Simulation summary

| Formula | Space group | Case | Method | Computed electronic band gap [eV] | expt. |
|---|---|---|---|---|---|
| Rb2K2Au4SeS3 | Imm2 | - | PBEsol | 1.8 | - |
| CGe3Si8 | P3m1 | - | PBEsol | 0.0 | - |
| ordered SiS0.5Te1.5 | Cm | - | HISS | 1.6 | - |
| zirconium disulfide (ZrS2) | R-3m | at p = 1 GPa | HSE06+D3(BJ) | 1.1 | ZrS2 (1T, P-3m1) at ambient pressure: band gap 1.68 eV |
| Pb3HgS4 | P4/mmm | - | HSE06 | 0.0 | - |
| In3GaAlN5 | R3m | +3% biaxial strain parallel to (10-10), zero out-of-plane strain | GW (G0W0@HSE06) | 0.9 | - |
| PNO | Cc | - | B1WC | 6.6 | - |
| ScZnAlO4 | R3m | under uniaxial strain of -1.2% in the [0001] direction | PBEsol | 3.3 | - |